Computed values

crystal, functional, remark, result
lone Rh ad-atom on Cu(100), transition-state theory on PBEsol with r2SCAN+rVV10's prefactor, "the same calculation in r2SCAN+rVV10 missed its lab check on barriers; the prefactor is assumed, and may be tenfold off", Γ_ex per path for adatom exchange with a surface atom at 25 °C 0.25 s⁻¹; Γ_ex per path for adatom exchange with a surface atom at 100 °C 110 s⁻¹; Γ_ex per path for adatom exchange with a surface atom at 250 °C 120000 s⁻¹; Γ_ex per path for adatom exchange with a surface atom at 400 °C 5.7e+06 s⁻¹
a single Cu adatom on W(110) with Pt in a quarter of its top layer, transition-state theory on PBEsol with r2SCAN+rVV10's prefactor, "not checked against measurements; the added element's arrangement is assumed; the prefactor is assumed, and may be tenfold off", Γ_ex per path for adatom exchange with a surface atom at 25 °C 7.0 s⁻¹; Γ_ex per path for adatom exchange with a surface atom at 100 °C 1400 s⁻¹; Γ_ex per path for adatom exchange with a surface atom at 250 °C 550000 s⁻¹; Γ_ex per path for adatom exchange with a surface atom at 400 °C 1.5e+07 s⁻¹
lone Cu ad-atom on Al(110), transition-state theory on PBEsol with r2SCAN+rVV10's prefactor, "the same calculation in r2SCAN+rVV10 missed its lab check on barriers; the adatom is metastable, as it's lower once it enters or rearranges the surface; the prefactor is assumed, and may be tenfold off", Γ_ex per path for adatom exchange with a surface atom at 25 °C 110000 s⁻¹; Γ_ex per path for adatom exchange with a surface atom at 100 °C 3.5e+06 s⁻¹; Γ_ex per path for adatom exchange with a surface atom at 250 °C 1.9e+08 s⁻¹; Γ_ex per path for adatom exchange with a surface atom at 400 °C 1.7e+09 s⁻¹
isolated Cu adatom on one pseudomorphic Cu layer grown on Mo(110), transition-state theory on r2SCAN+rVV10, "not checked against measurements; it's partly embedded in the top layer; the added element's arrangement is assumed; the prefactor is assumed, and may be tenfold off", Γ_ex per path for adatom exchange with a surface atom at 25 °C 5.1e+10 s⁻¹; Γ_ex per path for adatom exchange with a surface atom at 100 °C 1.3e+11 s⁻¹
single Mo adatom on Ru(0001) with 0.25 ML Au substituted into the top layer, transition-state theory on PBEsol with r2SCAN+rVV10's prefactor, "not checked against measurements; the added element's arrangement is assumed; the prefactor is assumed, and may be tenfold off", Γ_ex per path for adatom exchange with a surface atom at 25 °C 1.2e-26 s⁻¹; Γ_ex per path for adatom exchange with a surface atom at 100 °C 7e-19 s⁻¹; Γ_ex per path for adatom exchange with a surface atom at 250 °C 5e-10 s⁻¹; Γ_ex per path for adatom exchange with a surface atom at 400 °C 4e-05 s⁻¹